Calculated properties

## a shorted capacitor of wurtzite AlN (0001) between Ru(0001) electrodes, 16 cation planes thick, hcp Ru strained to fit the film, abrupt single-domain model
r²SCAN+rVV10 results
remark: not checked against measurements
polarisation along the film normal at mid-thickness as a proportion of its bulk value: 100 %